First-principles data

orthorhombic Pb$_3$Bi$_2$Te$_6$ (Fddd) by r2SCAN+rVV10 => bulk elastic modulus 37 GPa
orthorhombic NiPd$_2$ZnAl$_2$ (Pmc2$_1$) by DFT (r2SCAN) => bulk elastic modulus 168 GPa
tetragonal LiAgIn$_2$Te$_4$ (I$\bar{4}$) by DFT (r2SCAN) => bulk elastic modulus 32 GPa
tetragonal OsGaAl$_2$ (P4$_2$/mnm) by DFT (r2SCAN) => bulk elastic modulus 135 GPa
ZnNi17O18(SeO3)2 (R-3m) by r2SCAN+U => bulk elastic modulus 131 GPa
monoclinic Be$_2$Ge$_3$O$_8$ (C2/m) by DFT (r2SCAN) => bulk elastic modulus 219 GPa
monoclinic Cu$_5$S$_2$Cl$_3$ (C2) by DFT (PBEsol) => bulk elastic modulus 65 GPa
monoclinic Na$_2$PbNiO$_4$ (C2/c) by r2SCAN+U => bulk elastic modulus 104 GPa